First-principles data

Formula, Symmetry, Case, Functional, Ionization energy [eV]
Cs2Sb2Al2O7, P-3m1, "(10-11) surface, 8.7 Å film", DFT-r2SCAN, 4.6